Computed values

compound & system & functional & remark & Bader effective charge of molybdenum in the ground state [e] & atoms-in-molecules (AIM) charge on Mo with the core vacancy present and its charge counted [e] \\
\hline
Mo(110) with one threefold-site O atom per two top-layer Mo atoms (2×1 periodicity) & surface Mo atom (bonded to 2 O and 10 Mo, and to O of the adsorbate; 1.1 Å below the adsorbate-free surface's top heavy atom) beside reacted N2O (split into N2 (on Mo) and O (on Mo)), surface concentration Γ = 0.89 nm⁻² & r2SCAN on r2SCAN+rVV10 geometries & other products may be lower & 0.95 & 0.49 \\